When the reaction Ru(C2H5)(CO)2* → Ru(C2H5)(CO)* + CO* on Ru(10-15) is calculated with RPBE//rev-vdW-DF2 (remark: the top lies below the separated reactants or products), the transition-state energy relative to the adsorbed reactant is -0.08 eV.

When Ni on Si's site in zinc-blende SiGe (F-43m) (an ordered alloy, net spin 1 μB at charge -1 and 2 μB at charge -2) is calculated with hybrid DFT (HSE06) (remark: the spin is unsure; such energies were too low in their lab check), the vertical optical emission energy, conduction band to defect, charge -1 before capture is 0.31 eV, the vertical optical ionization energy, electron to the conduction band, initial charge state -2 is 0.53 eV, the classical (Franck-Condon) emission energy for radiative hole capture at charge -2 is 0.56 eV and the E$_{opt}$ (vertical), hole photoionization to the valence band from charge -1 is 0.78 eV.